Simulation summary

cubic perovskite thallium magnesium fluoride
functional: r²SCAN
modulus of rigidity (G): 42 GPa
Young modulus: 108 GPa

AlGaN with 38% Al content doped with 10^17.5 cm⁻³ of silicon and grown at 1300 °C under Δμ(N) = −1 eV
functional: r²SCAN (Freysoldt)
base-10 logarithm of the conduction-band electron density in cm⁻³: 17.31
log10 of the total cation vacancy concentration (free and bound) in cm⁻³: 5.766
supersaturation of the n-type dopant: -1.13 eV

hexagonal LaCrGe₃ (P6₃/mmc, hexagonal), hydrogen in an interstitial position
functional: r²SCAN
H–host binding energy for a single guest atom: -0.89 eV
relaxation volume Ω_rel of an interstitial hydrogen atom: 4.3 Å^3
change in total magnetization of the cell upon insertion of one H atom: 0.34 Bohr magnetons

hexagonal TmGaO₃ (P6₃cm, hexagonal)
functional: r²SCAN
formation energy per atom: -3.08 eV/atom

orthorhombic Li₂Ba₃HfSi₃ (001) surface (Pmmn, orthorhombic)
functional: r²SCAN+rVV10
surface formation energy: 0.39 J m-2

trigonal Ta₂In₂C (0001) surface (P-3m1, trigonal)
functional: r²SCAN
workfunction: 4.15 eV

Au on Pd(100), at 290 K and 0.003 ML/s
functional: GGA-PBE
on-terrace diffusion activation energy E_a: 0.594 eV
activation barrier for downward interlayer transport: 0.502 eV

orthorhombic TmPdAs (Pnma, orthorhombic)
functional: r²SCAN
remark: 4f moments left out
net spin moment: 0.00 μB per atom